{"formula": "cubic Ti6AgIn", "sg": "Pm-3, #200", "xc": "PBEsol", "volume [Å³/atom]": 16.8}
{"formula": "rhombohedral Rb3BiF6", "sg": "R3, #146", "xc": "PBEsol", "static dielectric constant": 6.5}
{"formula": "orthorhombic ordered Sn0.6Si0.4", "sg": "Imm2, #44", "case": "under uniaxial strain of -1% in the [010] direction", "xc": "SevenNet-l3i5 (machine-learned potential)", "remark": "without LO-TO splitting", "highest zone-center phonon frequency [cm-1]": 402}
{"formula": "tetragonal Rh3Sn", "sg": "I4/mmm, #139", "xc": "PBEsol", "phonon-limited resistivity at 300 K [μΩ cm]": 49.0}
{"formula": "tetragonal LaIrGa5", "sg": "P4/mmm, #123", "xc": "r²SCAN", "density of states within about 0.2 eV of the Fermi level [states/eV per atom]": 0.291}
{"formula": "HgZn5Se2Te4", "sg": "P3m1", "xc": "PBEsol", "shear modulus (Hill average) [GPa]": 22.08, "Young's modulus (Hill average) [GPa]": 58.02, "elastic constant C11 [GPa]": 82.14, "elastic constant C12 [GPa]": 39.23, "elastic constant C13 [GPa]": 30.70}
{"formula": "La2Ag2SiAl", "sg": "P3m1", "xc": "PBEsol", "resistivity times mean free path, ρλ (in the basal plane) [10⁻¹⁶ Ω m²]": 18.46, "resistivity times mean free path, ρλ (along c) [10⁻¹⁶ Ω m²]": 27.10, "Poisson's ratio (Hill average)": 0.320, "longitudinal speed of sound in a polycrystal [km/s]": 4.148, "transverse speed of sound in a polycrystal [km/s]": 2.134, "elastic Debye temperature [K]": 248.1}
{"formula": "orthorhombic Mg2GeO4 (magnesium orthogermanate)", "sg": "Imma, #74", "case": "at 8 GPa", "measured": "Mg2GeO4 (spinel, Fd-3m): optical gap 5.1 eV (film, spectroscopic ellipsometry)", "xc": "SCAN0", "calculated band gap [eV]": 6.18}
{"formula": "TiNbAl", "sg": "P63/mmc", "case": "+3.6% shear strain between [11-20] and [1-100]", "xc": "r²SCAN", "lowest optical phonon at the zone centre (negative if imaginary) [cm⁻¹]": 118.0}
{"formula": "rhombohedral KCoSe2", "sg": "R3m, #160", "xc": "r²SCAN", "lowest optical phonon at the zone centre (negative if imaginary) [cm⁻¹]": 104.3}
{"formula": "BaMgSbH", "sg": "P3m1", "xc": "GLLB-SC", "hole mass (harmonic mean over directions) [m_e]": 0.486}
{"formula": "tetragonal RuIr2CuAl4", "sg": "P4mm, #99", "xc": "r²SCAN", "resistivity from phonons at 300 K (in the basal plane) [μΩ cm]": 8.041, "resistivity from phonons at 300 K (along c) [μΩ cm]": 10.27, "electron-phonon coupling constant λ": 0.185, "electrons' mean free path at 300 K [nm]": 25.07}